First-principles data

Crystal  Symmetry  System  expt.  Functional  Remark  Heat of formation [eV/atom]
CdF₄Sr  No. 88  -  -  SOGGA  doubtful: it includes the strain energy of another functional's geometry  -3.00
Al₄AsNP₂  No. 25  -  -  r2SCAN+SOC  -  -0.71
TaV2Ni6Hg3  Cmmm  -  -  HSE06  -  -0.01
Ca₆OTl₂  No. 225  -  -  HSE06  -  -0.87
O₃Ti₂  No. 206  -  O3Ti2 (R-3c): formation enthalpy -1518 kJ/mol  r2SCAN  -  -3.12
Sr2RuZnO6  C2/m  -  -  PBEsol  -  -1.96
MoReS₄  -  2D form  -  PBEsol  -  -0.67
Co₇Ge₃Si  No. 187  -  -  SevenNet-l3i5 (machine-learned potential)  -  -0.22
AlSbSe  No. 8  -  -  r2SCAN+rVV10  -  -0.55
CrS  No. 194  -  CrS (monoclinic, C2/c): formation enthalpy -155.6 kJ/mol (298 K)  MS0  not the ground state; doubtful  -0.62
Ba2Mg6Si2Ge  Cm  -  -  HSE06  doubtful: it includes the strain energy of another functional's geometry  -0.30
Mo₂O₆TiV  No. 146  -  -  r2SCAN  doubtful: the run may have ended in a false, metastable or unconverged electronic or spin state  -2.27
UFe6Ge6  P6/mmm  -  -  PBEsol  -  -0.21
GeIn₂La₆Sn  No. 22  -  -  HSE06  -  -0.65
AgCa₂Ni₄Sb₃  No. 115  -  -  LDA  doubtful: it includes the strain energy of another functional's geometry  -0.49
Hf3Zr3PtLi  R3  -  -  PBEsol  -  -0.12